First-principles data

monoclinic SrFeP2O7 [P21/c] was studied in r²SCAN+U, where its rigidity modulus equals 38.8 GPa, its Young modulus equals 98.1 GPa, its Poisson's ratio equals 0.26, its mass per unit volume equals 3.73 g/cm³, its incompressibility K equals 68.1 GPa and its universal anisotropy equals 0.36.